Calculated properties

BaSrCa2O4 (space group P4/mmm) was studied in AM05 (remark: doubtful: it includes the strain energy of another functional's geometry), where its enthalpy of mixing ΔH_mix from the Pm-3m end members BaSr3O4 and BaCa3O4 equals 15.55 meV/atom.